DFT results

Ga2Al2SiGeO10 (P1) was studied in PBEsol (remark: doubtful: it includes the strain energy of another functional's geometry), where its formation energy referenced to the Pc phases of GaAlGeO$_{5}$ and GaAlSiO$_{5}$ equals 4.324 meV atom⁻¹.